Simulation summary

## LaMgNO [Pmc21, No. 26]
PBEsol results
remark: doubtful
orientationally averaged electronic relative permittivity εr,∞: 5.776
direction-averaged n(0): 2.403

## ZnMg5S2Te4 [P3m1, No. 156]
optB86b-vdW+U results
calculated minimum vertical band gap: 1.664 eV

## Ta2Nb2AsBi3 [Pmm2]
PBEsol results
formation energy from the elements: 0.16 eV atom⁻¹

## beta-silicon nitride [P63/m, No. 176], +1.5% (0001) biaxial strain
TPSSh results
calculated electronic band gap: 5.35 eV
experiment: unstrained Si3N4 (amorphous): band gap 5.0 eV (approximate value)

## BaAg2SnS2Se2 [C2]
r2SCAN results
formation energy from the elements: -0.91 eV atom⁻¹

## zirconium tungsten aluminum carbide (ZrW2AlC2) [P63/mmc, No. 194], in the ZrTa2AlC2 lattice
BEEF-vdW results
calculated electronic band gap: 0.00 eV

## ordered Mg0.5Cd0.5Ge2 [P2/m, No. 10]
r²SCAN+SOC results
electronic density of states near the Fermi level (within about 0.4 eV): 0.226 states/eV per atom
E_mix (ref. MgGe2 and CdGe2, both R-3m): 9.814 meV per atom

## Ta4Nb4CoRu [Cmmm]
LDA results
remark: doubtful: it includes the strain energy of another functional's geometry
E_mix (ref. Ta2Nb2Ru and Ta2Nb2Co, both I4/mmm): 22.61 meV per atom